First-principles data

## HfSiC2 (space group P63mc)
PBEsol results
volume per atom: 13.0 Å3/atom

## MgS (space group P63mc), -2.4% biaxial strain in the (0001) plane
PET-OMAD-S+D3(BJ) (machine-learned potential) results
total energy per atom referenced to zero strain: 7.281 meV/atom
mean in-plane stress σ_∥ (positive = tensile): -2.306 GPa

## β′-AgZn (space group Pm-3m), +0.5% uniaxial strain along [111]
PBE results
cell parameter a: 3.186 angstrom
crystallographic density D_x: 8.897 g cm⁻³
average distance from each atom to its closest neighbor: 2.755 angstrom
d_min(Ag–first shell): 2.755 angstrom
maximum distance from Ag to its first-shell neighbors: 2.771 angstrom
average strain perpendicular to the loading direction: -0.151 %
experiment: unstrained AgZn (CsCl type (B2), Pm-3m): a = 3.162 Å

## CuSn4P3 (space group P-6m2), at 1 GPa
r2SCAN results
cell parameter a: 4.861 angstrom
length of lattice vector c: 8.375 angstrom
crystallographic density D_x: 6.117 g cm⁻³
average distance from each atom to its closest neighbor: 2.610 angstrom
Sn-site bond distance averaged over the first neighbor shell: 3.056 angstrom

## YMnGa (space group P4/nmm)
r2SCAN results
net magnetization: 0.98 μ_B/atom

## ordered Ba0.5Sr0.5HfO3 (space group P4/mmm), -1% uniaxial strain along [110]
r2SCAN results
remark: doubtful
harmonic mean of the directional hole effective masses: 1.258 m_0

## titanium orthosilicate (space group P2)
PBEsol0 results
calculated band gap E_g: 5.99 eV

## aluminium nitride, -2.4% biaxial strain in the (10-10) plane
WC results
calculated band gap E_g: 4.11 eV
experiment: unstrained AlN (wurtzite, P63mc): band gap 6.2 eV (300 K, direct)